Computed values

single interstitial Ni atom in a-Si3N4, charge +2, mean over cells' lowest sites; r2SCAN (remark: this method missed its lab check; a learned potential made the glass; the guest binds to a flaw of the glass in some cells); separation of the nickel atom from its closest neighbor 2.00 Å
AlN(10-10), with one NH2 on each top Al and one H on each top N, reaction N-H* + WF6 → N-WF5* + HF (first ligand exchange), 0.93 nm² cell; RPBE//r²SCAN+rVV10 (remark: not checked against measurements; other bonds change too); precursor-state adsorption energy before reaction (negative = bound) 0.10 eV; reaction energy from separated reactants to separated products -0.16 eV; reaction energy to the adsorbed product state, referenced to the separated reactants, before desorption -0.17 eV; desorption energy of the gaseous product 0.01 eV